* Ge2MoCrS6, 2D sheet: DFT-HSE06 (remark: not the ground state; doubtful) net magnetic moment μ 0.00 Bohr magnetons per atom
* tetragonal Pb2FeNbO6 (space group No. 123), ε_biax = -0.8% in the (001) plane: SCAN net magnetic moment μ 0.48 Bohr magnetons per atom
* orthorhombic CoAuAg2 (space group No. 25): optB88-vdW net magnetic moment μ 0.44 Bohr magnetons per atom
* Ni3Cu (space group Cmmm): DFT-PBE net magnetic moment μ 0.39 Bohr magnetons per atom
* SbFeO3 (space group R3m): vdW-DF-C09 (remark: not the ground state) net magnetic moment μ 0.67 Bohr magnetons per atom
* trigonal CdMnS2 (space group No. 156): r²SCAN+rVV10 (remark: not the ground state) net magnetic moment μ 1.25 Bohr magnetons per atom
* trigonal WVSeTe3 (space group No. 156), ε_biax = +2.4% in the (0001) plane: rev-vdW-DF2 net magnetic moment μ 0.15 Bohr magnetons per atom
* GdLaRu4Si4 (space group Cmmm), +0.5% biaxial strain in the (010) plane: DFT-PBEsol net magnetic moment μ 0.71 Bohr magnetons per atom
* PtTaVS6, sheet: DFT-r2SCAN net magnetic moment μ 0.22 Bohr magnetons per atom
* cubic Fe5ZnO8 (space group No. 216), uniaxial strain ∥ [110]: -1.2%: DFT-PBE net magnetic moment μ 1.00 Bohr magnetons per atom; vs measured: unstrained Zn0.5Fe2.5O4 (alloy, spinel, Fd-3m): saturation moment per atom 0.829 μB
* monoclinic Mn2IrPd (space group No. 12), +2% (001) biaxial strain, out-of-plane dimension fixed: DFT-PBE net magnetic moment μ 0.00 Bohr magnetons per atom
* hübnerite (MnWO4), +4.5% (100) biaxial strain, out-of-plane dimension fixed: DFT-PBEsol net magnetic moment μ 0.83 Bohr magnetons per atom